DFT results

- Ba3V2O8(01-12)/SrMg2As2(0001), lattice match 2: r²SCAN+rVV10 work of interfacial separation 0.845 J m-2, minimum interfacial distance 2.02 Å, interface dipole -1.42 eV
- RuAl(110) on rhombohedral perovskite-type LaAlO3(10−14): r²SCAN+rVV10 (remark: this method failed a lab check: a work of adhesion's change between two substrates) work of separation (WoS) 1.68 J m-2, work of adhesion (limited to the metal's work of cohesion) 1.68 J m-2, contact angle 112 deg
- MoTe2/MoSeS van der Waals heterostructure: r²SCAN+rVV10 interlayer binding energy per unit area 17.4 meV/Å², interlayer distance 3.62 Å, interface dipole -0.127 eV
- Ag(100) on a FeAs2(101) substrate: r²SCAN+rVV10 with HSE06 band edges (remark: this method failed a lab check: a barrier's change between two metals on one substrate) n-type SBH 0.863 eV, p-type SBH 0.461 eV
- SrTiO3(100) covered by zinc-blende BN(100): r²SCAN+rVV10 with HSE06 band edges valence band discontinuity ΔE_v (positive if higher in BN) 1.33 eV, conduction band discontinuity ΔE_c (positive if higher in BN) 3.79 eV
- BaZnF4(010)/TiO2(110) (P4_2/mnm): r²SCAN+rVV10 work of interfacial separation 0.483 J m-2, minimum interfacial distance 2.12 Å, interface dipole -1.18 eV
- AgScSe2(10-12) covered by Er2O2Se(01-11), lattice match 4: r²SCAN+rVV10 with HSE06 band edges (remark: 4f levels left out) valence band discontinuity ΔE_v (positive if higher in Er2O2Se) -0.769 eV, conduction band discontinuity ΔE_c (positive if higher in Er2O2Se) 0.855 eV
- In2Se3-tet/PtS2 van der Waals heterostructure: r²SCAN+rVV10 interlayer binding energy per unit area 13.0 meV/Å², interlayer distance 3.43 Å, interface dipole -0.0780 eV
- Fm-3m Pt(111) on Fm-3m PbS(111), fit 4: r²SCAN+rVV10 (remark: this method failed a lab check: work of separation) work of interfacial separation 0.946 J m-2
- KBr(110) covered by Mg2Sn(110), lattice match 2: r²SCAN+rVV10 with HSE06 band edges valence band discontinuity ΔE_v (positive if higher in Mg2Sn) 4.75 eV, conduction band discontinuity ΔE_c (positive if higher in Mg2Sn) -0.729 eV
- YbSi2(11-20)/MgAu(111): r²SCAN+rVV10 work of interfacial separation 1.77 J m-2, minimum interfacial distance 2.41 Å, work function difference (YbSi2 minus MgAu) -0.355 eV
- As(0001) contact to α-In2Se3 monolayer (octahedral In down): r²SCAN+rVV10 with HSE06 band edges (remark: this method failed a lab check: a barrier's change between two contacts, against spectra) n-type SBH -0.235 eV, p-type SBH 1.77 eV
- CuGaSe2(110) covered by GdGaO3(001): r²SCAN+rVV10 with HSE06 band edges (remark: 4f levels left out) valence band discontinuity ΔE_v (positive if higher in GdGaO3) -2.81 eV, conduction band discontinuity ΔE_c (positive if higher in GdGaO3) 1.65 eV
- Fm-3m CaO(100) on P42/mnm MgSb2O6(001), fit 2: r²SCAN+rVV10 work of interfacial separation 1.78 J m-2, minimum interfacial distance 2.13 Å, interface dipole -3.44 eV
- Fe(110) on a 4H SiC(10-10) substrate: r²SCAN+rVV10 with HSE06 band edges (remark: this method failed a lab check: a barrier's change between two metals on one substrate) n-type SBH 1.63 eV, p-type SBH 1.51 eV
- RhTe2 contact to InSe monolayer: r²SCAN+rVV10 unrelaxed work of adhesion 0.304 J m-2, interlayer distance 3.25 Å, WF of the contact 5.16 eV, E_vac(with sheet) − E_vac(without sheet) -0.244 eV